First-principles data

| Compound | System | Functional | Remark | Relative decrease in lattice thermal conductivity κ_L at room temperature [%] | Extra thermal resistivity at room temperature [m K/kW] |
|---|---|---|---|---|---|
| 4H-SiC | Mo interstitial, 4H phase, neutral defects at a density of 1×10^20 cm^-3, orientationally averaged | r2SCAN + T-matrix and Boltzmann transport | this method missed its lab check | 66 | 4.6 |